Simulation summary

At the HSE06 on r2SCAN geometries level, 4H-SiC (P63mc) with Al on 1.56% of the Si sites (7.6×10²⁰ cm⁻³) (periodic array of neutral dopants, site beside 4 C (hexagonal), at the undoped r2SCAN lattice, site symmetry 3m, no spin-orbit coupling) (remark: this method missed its lab check; another form is close in energy, and other methods may prefer it) shows a computed bandgap shift of the undoped host with the same number of holes and a uniform compensating background of -0.021 eV, a m*_opt (undoped host + jellium, same hole concentration) of 1.02 m_0 and an unscreened plasma energy of the undoped host at the same hole concentration with a jellium background of 1.01 eV. According to PBEsol on HSE06 geometries, a Sb-for-Si substitution (Sb_Si) in sinoite (Si2N2O) (charge 0, spin 1/2, about C1 symmetry, nucleus: Sb with 1 O at 1.98 Å and 3 N at 1.99 to 2.02 Å, part of the defect and with the most spin) (remark: the isotropic part lacks core polarization; in a test radical the isotropic part was over 25% off the all-electron value) has an isotropic HFCC a_iso of antimony-121 of 8605 MHz and an anisotropic ¹²¹Sb hyperfine constant b (A∥ = a + 2b) of 118 MHz. At the r2SCAN on HSE06 geometries level, a P-for-C substitution complexed with H in an interstitial position (P_C–H_i) in 4H-SiC (4H polytype, charge +1, spin 1/2, on the hexagonal site of C, about Cs symmetry, nucleus: C with 4 Si at 1.86 to 1.90 Å, 4.8 Å from the atom with the most spin) (remark: this charge is never the stable one) shows an atomic spin population (Voronoi partitioning) of 0.028 electrons. At the r2SCAN+rVV10 level, orthorhombic antipolar HfO2 (space group No. 61, Pbca) containing aluminum on 6.25% of its cation sites and charge-balancing oxygen vacancies on 1.56% of its O sites (-3% biaxial strain relative to the polar phase's (111) plane, lowest-energy orientation for this phase, one Hf30Al2O63 SQS cell) shows a crystal volume per cation-sublattice site of 31.41 Å^3 and a half the trace of the in-plane stress tensor (tensile positive) of -13.0 GPa. According to r2SCAN with semicore states, an O atom (bonded to 4 Zn at 1.92 to 2.03 Å) in amorphous In-Zn-O with In:Zn = 1:2 (sample 2, generated by quenching, no defect introduced) (remark: such values missed their lab check; a learned potential made the glass) has a ¹⁷O C_Q of 1.38 MHz. At the RPBE on r2SCAN geometries level, H_i at the I2 fault lying in the (0001) plane in Ti (space group P6_3/mmc) (remark: not checked against measurements) shows a segregation energy at the lowest-energy site in the fault (negative = bound) of -0.244 eV. According to HSE06 on r2SCAN+rVV10 geometries, the ilmenite phase of CaTiO3 (space group R-3, zero stress) (remark: not checked against measurements; the ilmenite-type cell's phonons weren't tested) has a computed band gap E_g of 5.48 eV. At the r2SCAN on r2SCAN+rVV10 geometries level, a substrate-free film with 6 layers of cations cut parallel to (100) from a theta-phase Al2O3 crystal (C2/m) (indexing cell 11.8 × 2.9 × 5.6 Å, surface cell 2×1, H2O coverage per face: 5 per 33 Å²) (remark: not checked against measurements) shows an energy with respect to the bulk α phase (corundum, R-3c) and gas-phase H2O at 0 K of -110.9 meV per cation and an energy of the crystal that it was cut from relative to the bulk α (corundum, R-3c) phase of 54.6 meV per cation. According to GGA-PBEsol, Ti at the symmetric [1-100] tilt grain boundary with (11-23) boundary plane in hcp Ru (one solute per 0.83 nm² of boundary area) (remark: the same calculation in r2SCAN missed its lab check) has an impurity segregation energy from substitutional solution in bulk ruthenium, energetically most favourable site (negative if bound) of -0.86 eV. According to HSE06//r2SCAN+rVV10, the initially bare bixbyite In2O3(111) surface at hydrogen coverage of 10.1 atoms nm⁻² (cell area 1.78 nm²) (remark: a rebuilt layer, which a real surface needn't reach; electrons probably enter the slab's conduction band, so it's sensitive to the cell and method) has a change in the vacuum level from the unmodified surface, with potentials aligned deep in the slab of -1.15 eV. At the optB88-vdW//r2SCAN+rVV10 level, the reaction O-[C4H12NSi]* + WCl5 → O-WCl4* + [C4H12NSi]Cl at a full inhibitor layer of bis(dimethylamino)dimethylsilane (bound by SiMe2(NMe2)2 + H* → SiC4H12N* + C2H7N; 2.1 per nm²) on amorphous SiO2 film surface with an areal OH density of 4.1/nm² (supercell area of 1.45 nm²) (remark: not checked against measurements; one patch of a glass that a learned potential made; the slab has a lower form) shows a transition-state energy relative to the separated reactants of 1.63 eV, a transition-state energy relative to the adsorbed state of 2.76 eV, a reaction energy from the separated reactants to the adsorbed products of 0.08 eV and a net reaction energy with reactants and products at infinite separation of 0.28 eV. According to r²SCAN, diffusion of the pair of substitutional Al and a vacancy on Ti sites along the Σ5 (310)[001] symmetric tilt grain boundary in rock-salt TiN (remark: not checked against measurements) has a defect segregation energy, E_seg, from the TiN bulk to the boundary (negative for attraction) of -0.21 eV. At the ωB97M-V/C-PCM//B3LYP-D4 level, hydrolytic cleavage of the gallium–nitrogen bond of the GaN model compound Ga(OH)2(H2O)-NHGa(OH)2(H2O) by H2O in an aqueous medium (hydrolytic cleavage in neat water with 3 additional explicit waters) (remark: this method missed its lab check; includes the metal's uptake of water; the metal may hold too few waters; forms with a further bridge, which can be much lower, were left out) shows a reactant-complex free energy at 25 °C, referenced to the free reactants of -4.6 kJ mol⁻¹, an activation free energy ΔG‡ for breaking the Ga-N bond at 25 °C (referenced to infinitely separated reactants) of 40.8 kJ mol⁻¹ and a relative Gibbs energy of the post-reaction complex (25 °C, separated reactants as zero) of -29.1 kJ mol⁻¹. According to HSE06, N on O's site in amorphous In-Ga-Zn oxide (In:Ga:Zn = 2:1:3) (at an O site originally bonded to In at 2.05 Å, Zn at 2.16 Å, In at 2.28 Å, In at 2.29 Å) (remark: a learned potential made the glass; not checked against measurements, and a related check on crystals missed; a single hole may be bound too weakly; one site in one model) has a correlation energy U of -0.31 eV. According to LAK on r2SCAN geometries, a Ga atom (with a share of the trapped electrons; neighbours O at 1.90, 1.91 and 2.06 Å; nearest metal Zn at 2.42 Å; 3.3 Å from the defect) at interstitial H (charge -1; as a hydroxyl; nearest metals Ga at 2.5 Å, Ga at 2.7 Å, In at 2.7 Å, Ga at 3.3 Å and Zn at 3.3 Å) in amorphous InGaZnO4 of low density (5.24 g/cm³) (remark: such values missed their lab check; a learned potential made the glass; metals trap two of the electrons, and in HSE06 such forms are almost never as stable as charge +1; includes a lasting rearrangement of the glass) has a C_Q(⁷¹Ga) of -35.7 MHz and an electric field gradient asymmetry parameter of 0.51. According to ωB97M-V//r2SCAN+rVV10, the reaction N-H* + Hf(NMe2)4 → N-Hf(NMe2)3* + HNMe2 (first ligand exchange) on amorphous Si3N4 with 4.3 NH2 and 4.3 NH per nm² (1.16 nm² cell) (remark: r2SCAN+rVV10 missed its lab check on barriers; its edge-sharing tetrahedra may be unusually reactive; one patch of a glass that a learned potential made) has a transition-state energy relative to the separated reactants of -0.77 eV, a reverse barrier height with respect to the products in their adsorbed state of 0.86 eV and a max(E_j − E_i) over all states i and later states j of the reaction path, including the desorbed state of 0.78 eV. According to r2SCAN-D4//ωB97X-D3(BJ), the I-loss channel forming CHFCl⁻ in DEA to gaseous CHFClI (remark: not checked against measurements) has a thermochemical threshold E_th(0 K) of 1.00 eV. At the optB88-vdW//rev-vdW-DF2 level, the reaction Cu(acac)2* → Cu(CH3C(O)CHC(CH2)O)(acac)* + H* on Al-terminated θ-CuAl2(001) precovered with 15.9 Al per nm² (1.83 nm² cell, acac: acetylacetonate) (remark: the same calculation in rev-vdW-DF2 missed its lab check on clean surfaces' barriers; a bond is so stretched that an adsorbate may be little more than its pieces; an adsorbed state may be short-lived; it may split as it lands) shows an E_a from the adsorbed reactant of 1.29 eV. According to r2SCAN+rVV10, the reaction SiH3CH3(g) → SiH2CH3* + H* (dissociative adsorption; SiH2CH3 goes to the Ge atom and H to the Si atom) at the two atoms of one dimer (bare Si and bare Ge) on clean, fully strained Si0.75Ge0.25(001)-2×1, lattice-matched in plane to Si (strain −1.0%) (surface supercell of 2.36 nm²) (remark: not checked against measurements; one random arrangement of the alloy) has an energy of adsorption before reaction, with negative values for bound states of -0.66 eV and a reaction energy relative to the separated reactants of -1.99 eV. At the a collision-limit estimate on PBE0-D3(BJ) level, the gas-phase reaction TeMeI → TeMe + I (remark: not checked against measurements; spin-orbit coupling is treated only roughly) shows a log10 k_∞ (s⁻¹), upper bound, 200 °C of -3.3, a log10 k_∞ (s⁻¹), upper bound, 300 °C of 0.0 and a log10 k_∞ (s⁻¹), upper bound, 400 °C of 2.3. At the r2SCAN+rVV10 level, one NH3 molecule in H-containing amorphous SiBCN (8 at.% H, simulated as Si28B24N54C8H10) (in the limiting constriction of one cell, whose centre lies 1.35 Å from the nearest atom of the undistorted network, shortest contact 1.63 Å for N···H) (remark: not checked against measurements; the glass is a bond-switching model; for the intact gas, which may also react with the glass; the gas only turns or shifts at the saddle; the barrier is only a lower bound for its path; a lower path may be missing) shows a permeation energy barrier ΔE_perm (top of the easiest pathway through the glass, with the free gas as zero) of 0.53 eV, a diffusion energy barrier ΔE_diff (top of the easiest pathway through the glass, with the lowest-energy site as zero) of 2.41 eV and a ZPE correction to the activation energy of permeation of 0.12 eV. At the r2SCAN ΔSCF level, an O atom (neighbours Zn at 2.03 Å (which has 4 O), In at 2.10 Å (5 O), In at 2.11 Å (6 O), In at 2.17 Å (6 O); 3.94 Å from the defect) at an O vacancy holding one H (charge -1; as H on metal; the missing O was bonded to 1 In and 3 Zn; nearest metals Zn at 1.6 Å, Zn at 1.8 Å, In at 2.0 Å, Zn at 2.2 Å and Zn at 3.1 Å) in amorphous In-Ga-Zn oxide (In:Ga:Zn = 5:1:6) (remark: not checked against measurements; a learned potential made the glass; it may ionize in a larger cell; metals trap two of the electrons, and in HSE06 such forms are almost never as stable as charge +1; without the cell's charged background, about 0.2 eV higher per unit of positive charge) shows an O 1s binding energy relative to the average for oxygen in the defect-free film of -0.12 eV. At the RPBE level, a substitutional W atom (W_Al) in Al (remark: the same calculation in PBEsol missed its lab check) shows a relaxation volume of -5.4 Å^3, a formation energy sensitivity to equibiaxial tensile strain in the (111) plane, ∂E_form/∂ε of 27 meV/% and a strain coefficient of the formation energy for uniaxial stress along [100], tension positive of 7 meV/%. At the ωB97X-D3(BJ) level, the bimolecular gas-phase insertion step SiCl2 + TiBr4 → Ti(SiBrCl2)Br3 shows a bond length r(Ti–Br) (reactant 1, reacting bond) of 2.30 Å, a Ti–Br Mayer bond order in the first reactant (reacting bond) of 1.24 and a q_Hirshfeld(Ti) in the first reactant of 0.30 e. According to PBEsol + defect scattering theory, a substitutional Ta atom (Ta_Cu) in Cu (space group Fm-3m) has a residual resistivity per atomic percent in the dilute limit of 15.2 μΩ cm per at.%. At the HSE06 (partly with r2SCAN force constants) + T-matrix and Boltzmann transport level, Fe on Al's site in wurtzite AlN (space group P63mc) (charge +1, 4 unpaired electrons, no free-carrier scattering, 1e20 defects/cm³, averaged over directions) (remark: the same calculation in r2SCAN missed its lab check on dopants that give free carriers; the defect's scattering is probably a little low; leaves out scattering by the defect's spin or reorientation) shows a κ_L (300 K, defect IFC perturbation only) of 206 W/(m·K). According to CCSD(T)//ωB97X-D3(BJ), the gas-phase dissociative ionization e⁻ + GeMe2Cl2 → GeMe2Cl + Cl⁺ + 2 e⁻ (remark: not checked against measurements) has a thermochemical threshold E_th(0 K) of 17.20 eV. At the r²SCAN level, a B-for-Ca substitution (B_Ca) in cubic CaF2 (remark: the spin is unsure) shows a number of unpaired electrons in the +1 charge state of 0.0, a number of unpaired electrons in the -1 charge state of 0.0, a number of unpaired electrons in the -2 charge state of 1, a number of unpaired electrons in the -3 charge state of 2, an on-site magnetic moment of B in the -2 charge state, integrated over the PAW sphere of 0.28 μ_B and an on-site magnetic moment of B in the -3 charge state, integrated over the PAW sphere of 0.57 μ_B. At the DD-PBE0 level, a-InGaZnO (In:Ga:Zn = 1:3:2) with one O atom replaced by F (E_F at CBM, vs. ½F2 and ½O2, original O-site coordination: 1 Ga (1.82 Å) + 3 Zn (1.99, 2.00, 2.02 Å)) (remark: a learned potential made the glass; not checked against measurements; one site in one model) shows a formation energy at charge +1 of -0.12 eV and a formation energy at charge -1 of -0.22 eV. According to RPBE-D3//r2SCAN+rVV10, HfCp(NMe2)3 adsorbed on bare rutile SnO2(110) (coverage 0.78 per nm², reacted: split into HfC9H17N2 (on O) and C2H6N (on Sn), 1 Hf-N bond opened) (remark: not checked against measurements; depends on the slab's thickness; other products may be lower) has a reactive chemisorption energy, gas-phase reference (negative = exothermic) of -2.47 eV. According to r²SCAN, an In atom (neighbours O at 2.13, 2.19, 2.22, 2.22, 2.39 and 2.53 Å; nearest metal Zn at 2.92 Å; 4.74 Å from the defect) at interstitial H (charge 0; as H on metal; nearest metals Zn at 1.7 Å, Ga at 2.0 Å, In at 2.9 Å, In at 3.0 Å and Ga at 3.2 Å) in a-InGaZnO (In:Ga:Zn = 2:1:2) (remark: a learned potential made the glass; the structure isn't a minimum in HSE06; this method's Ga and In couplings were 30 to 70% too small in two measured radicals; the isotropic part lacks core polarization; this form is never the stable one in HSE06) has a ¹¹⁵In Fermi contact hyperfine coupling of -38.1 MHz, a principal ¹¹⁵In hyperfine coupling constant of least magnitude of -34.2 MHz, a ¹¹⁵In hyperfine coupling tensor principal component (intermediate in magnitude) of -40.0 MHz and a ¹¹⁵In A-tensor principal value (largest by absolute value) of -40.2 MHz. At the r2SCAN+rVV10 level, HfO2 in the tetragonal P42/nmc phase with 6.25% yttrium and 6.25% tantalum substitution on the cation sublattice (fully relaxed Hf28Y2Ta2O64 supercell, one special quasi-random structure) (remark: the tetragonal cell is distorted, and is tetragonal only on average) shows an effective coordination number of Y of 7.7, an average length of bonds to Y of 2.309 Å, an effective coordination number of Hf of 6.6, an average length of bonds to Hf of 2.134 Å, an effective coordination number of Ta of 5.3 and an average length of bonds to Ta of 1.974 Å.